Simulation summary

| crystal | symmetry | system | functional | result |
|---|---|---|---|---|
| HfTa3Sb4 | R3 | - | PBEsol | mean density of states in a window of roughly ±0.4 eV centred on EF 0.616 states/eV per atom; G_Hill 70.99 GPa; Hill Young's modulus EH 183.9 GPa; highest zone-center phonon frequency of the computed cell 211.9 1/cm; energy of mixing ΔE_mix (reference states: HfSb and TaSb, both in space group P213) 2.308 meV/atom; Poisson's ratio (Voigt–Reuss–Hill average) 0.295 |
| RuCo6 | R-3m | - | r2SCAN | mean density of states in a window of roughly ±0.4 eV centred on EF 0.828 states/eV per atom; DOS spin polarization near EF -44.02 %; highest spin magnetic moment among all atomic sites 1.999 μB |
| hexagonal Nb₅Si₄ | P6₃/mcm, hexagonal | Bᵢ⁰ center, 36-atom cell | HISS | mean density of states in a window of roughly ±0.4 eV centred on EF 0.417 states/eV per atom |
| CsCl-type RhIn | - | Sb_In center, 1 in 16 | PBEsol | mean density of states in a window of roughly ±0.4 eV centred on EF 0.574 states/eV per atom |
| tetragonal Ru₅CoAl₆ | P4/mmm, tetragonal | V_Al⁰ center (14-fold site), 24-atom cell | r2SCAN | mean density of states in a window of roughly ±0.4 eV centred on EF 0.887 states/eV per atom |
| tetragonal Ca₃Y | P4/nmm, tetragonal | V_Y⁰ center, 32-atom cell | PBEsol | mean density of states in a window of roughly ±0.4 eV centred on EF 1.351 states/eV per atom |
| monoclinic ZrV₂SnSe₈ | C2, monoclinic | - | HSE06+D3(BJ) | mean density of states in a window of roughly ±0.4 eV centred on EF 0.146 states/eV per atom; DOS spin polarization near EF 58.28 %; highest spin magnetic moment among all atomic sites 1.378 μB |
| tetragonal FeIr₆Pt | P4/mmm, tetragonal | - | vdW-DF-cx | mean density of states in a window of roughly ±0.4 eV centred on EF 1.189 states/eV per atom; DOS spin polarization near EF 12.85 %; highest spin magnetic moment among all atomic sites 1.781 μB |
| tetragonal Ti₂Co₃Ni₄Al₅ | P4mm, tetragonal | Ir_Co center (site 2 of 3), 8.33% Ir | TASK | mean density of states in a window of roughly ±0.4 eV centred on EF 0.588 states/eV per atom |
| trigonal TiRhP | P31m, trigonal | As_P center (next to 6 Rh and 3 Ti), 1 in 9 | r2SCAN | mean density of states in a window of roughly ±0.4 eV centred on EF 0.606 states/eV per atom |
| Ti13Nb3 | Amm2 | Ta substituting for Ti (site 1 of 7), 1 in 26 | vdW-DF2 | mean density of states in a window of roughly ±0.4 eV centred on EF 1.467 states/eV per atom |
| MgY2ScC | P4/mmm | neutral Mg vacancy, 40-atom cell | PBEsol | mean density of states in a window of roughly ±0.4 eV centred on EF 0.881 states/eV per atom |
| tetragonal HfFePdAl | I4̄m2, tetragonal | - | PBEsol | mean density of states in a window of roughly ±0.4 eV centred on EF 0.565 states/eV per atom; highest spin magnetic moment among all atomic sites 1.155 μB |
| Hf6Zr2Ti2Se19Cl | - | sheet | r2SCAN | mean density of states in a window of roughly ±0.4 eV centred on EF 0.279 states/eV per atom |
| trigonal HfZr₃Se₆Te₂ | P3m1, trigonal | - | HSE06+D3(BJ) | mean density of states in a window of roughly ±0.4 eV centred on EF 0.124 states/eV per atom |
| tetragonal La₂Rh₄CuSn₃ | P4̄m2, tetragonal | - | BEEF-vdW | mean density of states in a window of roughly ±0.4 eV centred on EF 0.624 states/eV per atom |